First-principles data

* As₂Ca₄S (I4̄2d), (1 0 0) surface plane, terminated by half a plane of S, with 2 Ca beneath, from the bulk band edges: r²SCAN CBM depth below vacuum 1.79 eV
* CaFeLaO₆Sb (P1), (1 1̄ 1) surface plane, terminated by half a plane of O, with FeSb beneath, from the bulk band edges: r²SCAN+U CBM depth below vacuum 2.30 eV
* karrooite (magnesium dititanate), (0 2 3) surface plane, O-terminated, with O and O beneath, from the bulk band edges: HSE06 CBM depth below vacuum 3.73 eV
* diarsenic triselenide (As₂Se₃) (P2₁/m), (2 0 1) surface plane, terminated by half a plane of As₁₆Se₁₈, with 3 Se beneath, from the bulk band edges: r²SCAN+rVV10 CBM depth below vacuum 4.44 eV
* dithallium carbonate (Tl₂CO₃) (C2/m), (2 0 1) surface plane, Tl-terminated, with O beneath, from the bulk band edges: r²SCAN+rVV10 CBM depth below vacuum 2.57 eV
* RbBF4 (Pnma), (210) surface, ending in F over F and RbBF2, from the bulk band edges: r²SCAN CBM depth below vacuum 0.59 eV
* AgCaF₃ (Pnma), (0 1 0) surface plane, terminated by half a plane of AgF, with F beneath, from the bulk band edges: r²SCAN CBM depth below vacuum 4.03 eV
* GdVO4 (I41/a), (101) surface, ending in Gd over O, from the bulk band edges: r²SCAN CBM depth below vacuum 2.79 eV